Computed values

With DFT (r2SCAN), we obtain for the double perovskite LiLa2NbO6 (100) surface a surface energy γ of 0.9 J/m^2. Calculations on the (01-11) surface of cesium hexafluorozirconate (Cs2ZrF6) [P-3m1, no. 164] with DFT (r2SCAN) yield a surface energy γ of 0.2 J/m^2. Calculations on the L21 Cu2MnSn (331) surface with DFT (r2SCAN) yield a surface energy γ of 1.0 J/m^2. Calculations on the Mo3Si4 (001) surface [I4/mmm, no. 139] with DFT (r2SCAN) yield a surface energy γ of 2.4 J/m^2.